DFT results

Calculations on methoxytrimethylsilane adsorbed on clean (0001) surface of ruthenium (1.01 nm² cell) with transition-state theory on r²SCAN+rVV10 yield an Arrhenius desorption activation energy of the intact molecule at 250 °C of 0.99 eV, a log₁₀ of the Arrhenius prefactor for desorption of the intact molecule, in s⁻¹, at 250 °C of 18.0, a log10 of the rate coefficient for molecular desorption in s⁻¹ at 150 °C of 6.1, a log10 of the rate coefficient for molecular desorption in s⁻¹ at 250 °C of 8.4, a log10 of the rate coefficient for molecular desorption in s⁻¹ at 350 °C of 9.9 and a log10 of the rate coefficient for molecular desorption in s⁻¹ at 450 °C of 11.0.
Calculations on isopropoxodimethylaluminium adsorbed on a full inhibitor layer of acetic acid (bound by AcOH + OH* → C2H3O2* + H2O; 3.4 per nm²) on amorphous SiO<sub>2</sub> with 4.1 OH/nm² (1.45 nm² cell) with transition-state theory on optB88-vdW//r²SCAN+rVV10 (remark: not checked against measurements; one patch of a glass that a learned potential made; the slab has a lower form; with estimated vibrations) yield an Arrhenius desorption activation energy of the intact molecule at 250 °C of 1.45 eV, a log10 of the rate coefficient for molecular desorption in s⁻¹ at 150 °C of 3.3, a log10 of the rate coefficient for molecular desorption in s⁻¹ at 250 °C of 6.6 and a log10 of the rate coefficient for molecular desorption in s⁻¹ at 350 °C of 8.9.
Calculations on (cyclopentadienyl)tris(dimethylamido)hafnium adsorbed on a full inhibitor layer of CF3COOH (bound by CF3COOH + NH2* → C2O2F3* + NH3; 3.4 per nm²), less one molecule per cell, on amorphous Si3N4 with 4.3 NH2 and 4.3 NH per nm² (1.16 nm² cell) with transition-state theory on rev-vdW-DF2//r²SCAN+rVV10 (remark: not checked against measurements; one patch of a glass that a learned potential made; the slab has a lower form; with estimated vibrations) yield an Arrhenius desorption activation energy of the intact molecule at 250 °C of 0.77 eV, a log10 of the rate coefficient for molecular desorption in s⁻¹ at 150 °C of 9.9, a log10 of the rate coefficient for molecular desorption in s⁻¹ at 250 °C of 11.6 and a log10 of the rate coefficient for molecular desorption in s⁻¹ at 350 °C of 12.8.
Calculations on MoO2Cl2 adsorbed on a full inhibitor layer of benzenethiol (bound by PhSH + OH* → C6H5S* + H2O; 2.7 per nm²) on amorphous Al<sub>2</sub>O<sub>3</sub> with 7.2 OH/nm² (1.11 nm² cell) with transition-state theory on HSE06-D3(BJ)//r²SCAN+rVV10 (remark: not checked against measurements; one patch of a glass that a learned potential made; the slab has a lower form; with estimated vibrations) yield an Arrhenius desorption activation energy of the intact molecule at 400 °C of 1.28 eV, a log10 of the rate coefficient for molecular desorption in s⁻¹ at 250 °C of 4.9, a log10 of the rate coefficient for molecular desorption in s⁻¹ at 400 °C of 7.7 and a log10 of the rate coefficient for molecular desorption in s⁻¹ at 550 °C of 9.4.
Calculations on SnCl4 adsorbed on amorphous HfO<sub>2</sub> with 6.7 OH/nm² (1.19 nm² cell) with transition-state theory on HSE06-D3(BJ)//r²SCAN+rVV10 (remark: not checked against measurements; one patch of a glass that a learned potential made) yield an Arrhenius desorption activation energy of the intact molecule at 250 °C of 2.16 eV, a log10 of the rate coefficient for molecular desorption in s⁻¹ at 150 °C of -7.9, a log10 of the rate coefficient for molecular desorption in s⁻¹ at 250 °C of -2.9, a log10 of the rate coefficient for molecular desorption in s⁻¹ at 350 °C of 0.4 and a log10 of the rate coefficient for molecular desorption in s⁻¹ at 450 °C of 2.8.
Calculations on HfCl4 adsorbed on a full inhibitor layer of methanesulfonic acid (bound by MeSO3H → CH3SO3* + ½ H2; 6.1 per nm²) on clean (110) surface of tungsten (1.48 nm² cell) with transition-state theory on r²SCAN+rVV10 (remark: not checked against measurements; with estimated vibrations) yield an Arrhenius desorption activation energy of the intact molecule at 250 °C of 1.04 eV, a log₁₀ of the Arrhenius prefactor for desorption of the intact molecule, in s⁻¹, at 250 °C of 18.3, a log10 of the rate coefficient for molecular desorption in s⁻¹ at 150 °C of 5.9, a log10 of the rate coefficient for molecular desorption in s⁻¹ at 250 °C of 8.3 and a log10 of the rate coefficient for molecular desorption in s⁻¹ at 350 °C of 9.9.